| Crystal | Symmetry | experiment | Method | Calculated band gap [eV] |
|---|---|---|---|---|
| PbZrO4 | I41/a | - | r2SCAN | 2.05 |
| BaSr2(AsO4)2 | R-3m | - | r2SCAN | 4.98 |
| BaAl2S4 | Cccm | BaAl2S4 (cubic, Pa-3): band gap 4.1 eV | r²SCAN+rVV10 | 4.02 |
| In2SiS3 | P-1 | - | r²SCAN+rVV10 | 1.49 |